crystal & symmetry & case & theory & remark & result \\
\hline
bare Mo(110) & - & surface Mo atom (bonded to 10 Mo, and to N of the adsorbate; 0.1 Å above the adsorbate-free surface's top heavy atom) beside intact adsorbed pyrrole, coverage 0.89 per nm² & PBEsol ΔSCF on r²SCAN+rVV10 geometries & its lab check passed, but had no case like this & Mo 3d5/2 core-level binding energy relative to E_F (calibrated against one experimental peak) 227.88 eV; molybdenum 3d5/2 core-electron binding energy shift (ΔCEBE) from the same level in the substrate -0.01 eV \\
monoclinic ZnGaInO4 & P2/m & F_i-F_O associate, Ga and Zn ordered in rows, charge +2, spin 1, on the O site with 2 Ga and 2 Zn at a mean 1.99 Å, about C1 symmetry, nucleus: Ga with 5 O at 1.87 to 2.07 Å, 1.94 Å from the atom with the most spin & r²SCAN on HSE06 geometries & the defect's images may have set the spin's place; the isotropic part lacks core polarization; in a test radical the isotropic part was over 25% off the all-electron value & ⁶⁹Ga isotropic hyperfine coupling -33.5 MHz; Ga-69 dipolar hyperfine constant A_dip (A∥ = A_iso + 2A_dip) 0.41 MHz \\
W adatom on free-standing 1H-phase MoS2 monolayer under 2% biaxial tension with a top-face and a bottom-face S vacancy placed as close as possible & - & where it lands, in a periodic sheet of 79 atoms & HSE06+rVV10 on r²SCAN+rVV10 geometries & - & HOMO energy relative to the vacuum level on the atom's side -5.75 eV; LUMO level, with the atom-side vacuum level as zero -4.69 eV \\
a-Si3N4 with 4.3 NH2/nm² and 4.3 NH/nm² & - & reaction N-H* + Ge2H6 → N-GeH2(GeH3)* + H2, 1.16 nm² cell, gas at 10 Pa & transition-state theory on HSE06-D3(BJ)//r²SCAN+rVV10 & r2SCAN+rVV10 missed its lab check on sticking probabilities; its edge-sharing tetrahedra may be unusually reactive; one patch of a glass that a learned potential made; the slab has a lower form; with estimated vibrations & log10 of the rate constant from the adsorbed state in s⁻¹ at 250 °C -4.7 \\
ZrO2(-111) (monoclinic phase, bare surface) & - & etch step *ZrF + HF(g) → *ZrF-F + H (on 1 O) (HF splitting its H-F bond; once the site has reacted with 1 HF), 1.33 nm² cell & RPBE//r²SCAN+rVV10 & not checked against measurements; a higher saddle may lie on the way; the saddle covers only a later part of the step & ΔE‡ relative to the initial state 0.16 eV; E_TS relative to the separated reactants -0.81 eV; effective barrier, defined as the largest rise from any state to a later state 0.19 eV \\
cod adsorbed on Ir(211) & - & cod: 1,5-cyclooctadiene & rev-vdW-DF2 & - & ΔZPE_ads 0.01 eV; q_ads (Bader) -0.02 e; ΔΦ_ads at an area of 1.09 nm² per adsorbate -1.09 eV; maximum harmonic vibrational wavenumber of the adsorbate 2988 cm⁻¹ \\
hydroxylated (-111) face of monoclinic-phase HfO2 with singly coordinated OH at 2.3 nm⁻² and bridging OH at 2.3 nm⁻² & - & band of the bend of OH bonded to two Hf (the lower in wavenumber of 2 such; 2 modes per cell) at the reacting site before the step O-H* + Hf(OMe)4 → O-Hf(OMe)3* + MeOH, 1.3 nm² cell & r²SCAN+rVV10 & such values missed their lab check in r2SCAN+rVV10 & harmonic band position averaged over modes with intensities as weights 936 cm⁻¹; harmonic wavenumber with deuterium substituted for hydrogen 679 cm⁻¹ \\
α-cristobalite SiO2(101) with 4.9 Q³ silanols/nm² & - & surface O atom (bonded to H and Si, and to Al of the adsorbate; donating an H bond to O; level with the adsorbate-free surface's top heavy atom) beside intact adsorbed AlF3, coverage 0.61 per nm² & HSE06 ΔSCF on r²SCAN+rVV10 geometries & its lab check passed, but had no case like this & O 1s XPS peak position on a binding-energy scale zeroed at the adsorbate-free surface's vacuum level and calibrated with one measured line 540.46 eV; oxygen 1s core-electron binding energy shift (ΔCEBE) from the same level in the substrate 2.51 eV \\
C2H6 on unpassivated InP(110) & - & coverage 0.68 per nm², intact & r²SCAN+rVV10 & - & deformation energy of the substrate 0.00 eV; adsorbate deformation energy 0.01 eV; interaction energy of the deformed adsorbate and surface -0.32 eV; dispersion component of the adsorption energy from the nonlocal correlation functional -0.16 eV \\
SiMe3(NHSiMe3) adsorbed on bare Si(100), with buckled dimers (p(2×2)) & - & coverage 0.85 per nm², intact & HSE06-D3//r²SCAN+rVV10 & the same calculation in r2SCAN+rVV10 missed its lab check; at best metastable, as a reacted form is lower in r2SCAN+rVV10 & adsorbate binding energy E_b (more negative = stronger binding) -1.38 eV \\
TiN & Fm-3m & free-standing 0.21 nm thick (100) film, 1 atomic layer & RPBE on rescaled r²SCAN geometries & this method missed its lab check on elements' work functions & work function Φ 3.73 eV \\
isolated slab with 6 metal-atom layers built from bulk ferroelectric Pca21 Hf0.5Zr0.5O2 in the (010) orientation & - & polar axis c, Hf and Zr in alternate planes, with 1 H2O taken up on each face per 27 Å² cell & r²SCAN+rVV10 & not checked against measurements; sensitive to the arrangement of H; the k-mesh can miss a band edge & mean electron affinity χ of the two faces, referenced to the bulk conduction band minimum 2.30 eV \\
amorphous Ga-Zn oxide (Ga:Zn = 1:5) & - & Zn atom (bonded to 3 O and 1 H; to 4 O without the defect; 1.66 Å from the defect) at an O vacancy holding one H (charge +1; as H on metal; the missing O was bonded to 4 Zn; nearest metals Zn at 1.7 Å, Zn at 2.1 Å, Zn at 2.7 Å, Zn at 2.7 Å and Ga at 3.2 Å) & DFT-r2SCAN & not checked against measurements; a learned potential made the glass; without the cell's charged background, about 0.2 eV higher per unit of positive charge; with the core hole its sign may differ & initial-state ΔBE(Zn 1s) vs. the Zn mean in the defect-free film 1.12 eV; initial-state Zn 1s core-level binding energy shift relative to the same atom in the defect-free structure 0.53 eV \\
a-In–Ga–Zn–O with cation ratio In:Ga:Zn = 5:1:6 & - & In atom (bonded to 6 O; 2.24 Å from the defect) at interstitial H (charge -1; as a hydroxyl; nearest metals In at 2.2 Å, Zn at 2.4 Å, Zn at 2.5 Å, In at 2.5 Å and In at 2.9 Å) & DFT-r2SCAN & such values missed their lab check, which had only other elements; a learned potential made the glass; metals trap two of the electrons, and in HSE06 such forms are almost never as stable as charge +1; includes a lasting rearrangement of the glass & quadrupole coupling constant C_Q of ¹¹⁵In 150 MHz; asymmetry parameter of the nuclear quadrupole interaction 0.63 \\
gaseous Mo(cod)⁻ & - & doublet, anion of: (1,5-cyclooctadiene)molybdenum & ωB97X-D3(BJ) & a ground state's spin is unsure & shortest Mo–C bond length (central atom to ligand) 2.094 Å; longest Mo(center)–C(ligand) distance 2.106 Å \\
Si–N bond cleavage in Si(NH2)3-NHCH3 (a cluster model of SiCN) by OH⁻ in aqueous solution & - & 3 further explicit waters, etchant at 1 mol/L, associative path & ωB97M-V/SMD//B3LYP-D4 & this method missed its lab check; the change with temperature is unreliable; ωB97M-V's Si-N barriers are far below those from measured etch rates & maximum Gibbs energy rise from the reactants or any minimum to a later transition state at 80 °C 86.5 kJ mol⁻¹; log10 k (Eyring, per bond, k in s⁻¹, 80 °C, 1 M etchant) 0.1 \\
(Li, In)-codoped w-ZnO with Li on 16.7% and In on 16.7% of cation sites & - & stress-free, one quasi-random Zn32Li8In8O48 cell, single domain & DFT (LDA) & not checked against measurements; the gap is narrow, which makes responses unsure & elastic stiffness coefficient c11 (Voigt notation) 170 GPa; elastic stiffness coefficient c12 (Voigt notation) 105 GPa; elastic stiffness coefficient c13 (Voigt notation) 95 GPa; elastic stiffness coefficient c33 (Voigt notation) 137 GPa; elastic stiffness coefficient c44 (Voigt notation) 34 GPa \\
Si substituting for Al at the Σ5 (310)[001] symmetric tilt grain boundary in L12 Al3Sc & - & one solute atom per 1.06 nm² & RPBE & not checked against measurements & Rice-Wang change in work of separation per solute atom, solute at its most stable site on either fracture surface (negative if embrittling) -0.24 eV \\
surface reaction H2(ads) + Cl(ads) → HCl(ads) + H(ads) on Ru(0001) bearing 6.9 preadsorbed Cl per nm² & - & 1.02 nm² cell & optB88-vdW//rev-vdW-DF2 & not checked against measurements; an adsorbed state may be short-lived & energy change of the surface reaction, each species adsorbed on its own 0.25 eV \\
tetragonal NbAl3 & I4/mmm & complex of one Nb atom on an Al site and one Al vacancy, D022 structure & r²SCAN + transition-state theory with r²SCAN vibrations & this method missed its lab check on diffusion in compounds; uses lower magnetic states in which it wasn't relaxed & log10(D_defect,c / cm² s⁻¹) at 300 °C -16.9 \\
WO2(C2H5)Cl on W(110) & - & - & rev-vdW-DF2 & some starts fell apart, so it may be short-lived & shortest W(adsorbate)–W(surface) bond length 2.59 Å; d(Cl_ads–W_surf), shortest 2.48 Å; d(O_ads–W_surf), shortest 1.93 Å; W–C bond length in the adsorbate 2.14 Å; d(C–C) in the adsorbate 1.54 Å; W–Cl bond length in the adsorbate 2.60 Å \\
pristine MgO (100) facet & - & O atom (bonded to H and O, and to Mg of the surface; donating an H bond to O; one of 2 alike) of intact adsorbed H2O2, coverage 0.71 per nm² & r²SCAN+rVV10 & - & bond distance R(O–H) 1.02 Å; oxygen–oxygen bond length 1.47 Å; adsorbate–substrate bond distance d(O–Mg) 2.35 Å; r(H···O) as hydrogen-bond donor 1.57 Å; perpendicular height above the outermost heavy atom of the adsorbate-free substrate 2.1 Å \\
HfSiO4 & I41/amd & interstitial H, charge 0, spin 1/2, about C2 symmetry, nucleus: Si with 4 O at 1.63 to 1.64 Å, 1.91 Å from the atom with the most spin, mean of 2 alike & DD-PBE0 on HSE06 geometries & this charge is never the stable one & spin density integrated over the atom's Voronoi cell 0.001 electrons \\
the gas-phase dissociative ionization e⁻ + IrH3 → IrH2⁺ + H + 2 e⁻ & - & - & r²SCAN-D4//ωB97X-D3(BJ) & not checked against measurements & thermochemical onset at 0 K 12.00 eV \\
gas-phase dissociative electron attachment e⁻ + Si2Me6 → SiMe2(SiMe3) + CH3⁻ & - & - & ωB97M-V//ωB97X-D3(BJ) & not checked against measurements & thermochemical onset at 0 K 3.76 eV \\
cubic AlNi & Pm-3m & vacancy-mediated migration of tin, on Al's site, paired with a vacancy of Al & PBEsol on r²SCAN geometries & not checked against measurements; an upper bound; activation energies built on it missed their lab check & migration barrier in all three dimensions 2.23 eV; energy of the highest solute–vacancy exchange transition state above the lowest-energy solute–vacancy pair 1.69 eV \\
polar orthorhombic (Pca21) ZrO2 with Y on 6.25% of the cation sites and compensating vacancies on 1.56% of the O sites & - & clamped to the polar phase's (111) plane at -2% biaxial strain, in its own lowest orientation, one quasi-random Zr30Y2O63 cell & DFT-PBEsol & not checked against measurements & ΔE vs. polar Pca21 film -0.7 meV per formula unit \\
Ni2VAl & Fm-3m & - & DFT-r2SCAN & not checked against measurements; the lattice has imaginary phonons at 295 K in one or more functionals & ballistic conductance per unit area across the (001) plane 0.643 ×10¹⁵ S/m²; ballistic conductance per unit area across the (110) plane 0.673 ×10¹⁵ S/m²; ballistic conductance per unit area across the (111) plane 0.699 ×10¹⁵ S/m²; average Sharvin conductance per unit area over all plane orientations 0.675 ×10¹⁵ S/m² \\
nitrogen substituting for oxygen in amorphous indium gallium zinc oxide (In:Ga:Zn = 1:2:1) & - & at an O site originally bonded to Zn at 1.99 Å, In at 2.16 Å, Ga at 2.18 Å, In at 2.23 Å & DFT-r2SCAN & a learned potential made the glass; not checked against measurements, and a related check on crystals missed; a single hole may be bound too weakly; one site in one model; the holes would rather be in the valence band & effective Hubbard correlation energy U of the defect 1.60 eV \\
Zr at the Σ5 (001) twist grain boundary in fcc Rh & - & substituting on the most compressed Rh site, one solute atom per 0.72 nm² & DFT-r2SCAN & this method missed its lab check & impurity segregation energy with respect to the substitutional position in bulk Rh (negative = attractive) 0.11 eV \\
the gas-phase ion-pair formation e⁻ + GaMe2(NH2) → GaMe(NH2)⁺ + CH3⁻ + e⁻ & - & - & PBE0-D3(BJ)//ωB97X-D3(BJ) & not checked against measurements & thermochemical onset at 0 K 9.52 eV \\
bulk CoCl2 crystal & R-3m & etch reaction CoCl2(s) + pyridine(g) → CoCl2(py)(g) (py = pyridine) & r²SCAN+rVV10 & - & overall reaction energy, normalised to the number of atoms removed 0.88 eV \\